Task: estimate the HSE06 result for O_i defect in amorphous In-Ga-Zn oxide, cation ratio In:Ga:Zn = 1:1:4 (at a site where it rests at charge 0 as a peroxide ion, with O bonded to Ga at 1.87 Å, Zn at 2.01 Å, and O bonded to In at 2.10 Å, Ga at 2.16 Å) (remark: a learned potential made the glass; not checked against measurements, and a related check on crystals missed; the RPA puts such levels lower in energy; one site in one model; includes a lasting rearrangement of the glass).
Answer: E_CBM - E(0/2-) 1.60 eV

Task: estimate the ωB97M-V/SMD//B3LYP-D4 result for the second transition state in the aqueous oxidation of the Si-Si bond of Si(OH)F2-SiH3 (a cluster model of silicon) by peracetic acid (3 further explicit waters, etchant at 1 mol/L, multistep oxidation; at this point: Si-O forms, Si-Si breaks and O-O breaks).
Answer: Si(central)–Si(leaving) Wiberg index 0.68, IAO charge on the central Si atom 1.70 e and IAO partial charge of the leaving silicon atom 0.33 e

Q: What does PW6B95-D3(BJ)//ωB97X-D3(BJ) give for the pre-reaction adduct for gas-phase formation of MoO(OSiH₃)F₃ and HF from MoOF₄ and SiH₃OH (singlet; second reactant: a molecular model of a lone silanol, in its smallest model; surface modeled: silica) (remark: not checked against measurements)?
A: The enthalpy change from the free reactants at 298 K is -61.5 kJ/mol.

Q: What does ωB97M-V//ωB97X-D3(BJ) give for the reactant complex of the gas-phase reaction RuO4 + Si(NH2)(OSiH3)3 → RuO3(OSi(OSiH3)3)(NH2) (singlet; second reactant: a molecular model of an amino group on oxide; surface modeled: silicon oxynitride) (remark: not checked against measurements)?
A: The enthalpy change from the free reactants at 298 K is -19.9 kJ/mol.

Q: What does PBEsol give for the point defect Sᵢ in beta-Ga₂O₃ (space group C2/m, no. 12) (in the lowest form on its migration path) (remark: a rival form or path lies close; not checked against measurements)?
A: The lowest eigenvalue of the elastic dipole tensor in charge state +2, with the Fermi level at the VBM (positive for lattice expansion) is 16.6 eV, the elastic dipole tensor, middle principal component, q = +2, EF at VBM, positive if the defect expands the lattice is 23.1 eV and the elastic dipole tensor, max. principal value (q = +2, EF at VBM, > 0 for expansion) is 25.8 eV.

Task: estimate the r²SCAN+rVV10 result for initially unpassivated GaAs(110) with chlorine adsorbed to an areal density of 5.9 atoms/nm² (1.35 nm² cell) (remark: a rebuilt layer, which a real surface needn't reach; from a provisional projection).
Answer: average ICOHP of the intact Ga–As back bonds before surface modification (lifted surface Ga bonded to 2 added Cl) -5.55 eV and mean post-modification ICOHP of the unbroken back bonds to arsenic for a lifted surface gallium atom bonded to 2 of the added chlorine atoms -4.73 eV

Q: What does HSE06 give for tetragonal ZrO₂ in P42/nmc with Ca at 3.12% of the cation sites, compensating O vacancies at 1.56% and non-compensating O vacancies at 3.12% of the O sites (stress-free, one quasi-random Zr31CaO61 cell) (remark: not checked against measurements)?
A: The smallest pseudocubic lattice constant is 5.080 Å, the middle pseudocubic lattice parameter is 5.081 Å and the long-axis lattice parameter of the pseudocubic cell is 5.181 Å.

Task: estimate the harmonic transition-state theory on optB88-vdW//rev-vdW-DF2 result for loss of one I atom from adsorbed AlBrI₂ to the surface, forming AlBrI* and I*, on Al-terminated Al₃Ta(110) (remark: the same calculation in rev-vdW-DF2 missed its lab check on barriers).
Answer: log10 k_fwd (s⁻¹) at 200 °C 9.1, log10 k_fwd (s⁻¹) at 300 °C 9.7, log10 k_fwd (s⁻¹) at 400 °C 10.1, log10 of the backward rate constant in site⁻¹ s⁻¹ at 300 °C and unit coverages 11.7 and log10 γ at 300 °C, γ = reaction probability per gas-surface collision 0.0